## B1 germanium carbide, (001) plane strained biaxially by -1.5%
r²SCAN results
density: 6.947 g/cm³
mean distance to the nearest neighbour: 2.142 Å
shortest distance from C to its first shell of neighbours: 2.142 Å
longest distance from C to its first shell of neighbours: 2.206 Å
strain normal to the (001) plane: 1.450 %